DFT results

DFT (LDA) gives the (11-20) face of Ga3AlPAs3 (R3m, no. 160) (film thickness 6.0 Å) (remark: doubtful: it includes the strain energy of another functional's geometry) a specific surface energy of 0.92 J m-2. DFT-PBEsol gives the (0001) face of quartz (SiO2) (P3_121, no. 152) (film thickness 5.5 Å) a specific surface energy of 2.34 J m-2. In experiments on SiO2 (quartz, P3121), the mean surface energy is 0.78 J/m² (powder). DFT (r2SCAN) predicts that the (100) face of In3PAsSb (Imm2, no. 44) (film thickness 8.9 Å) has a specific surface energy of 0.51 J m-2. MACE-MPA-0+D3(BJ) (machine-learned potential) gives the (11-20) face of rhombohedral LaGaO3 (film thickness 11.1 Å) a specific surface energy of 1.36 J m-2.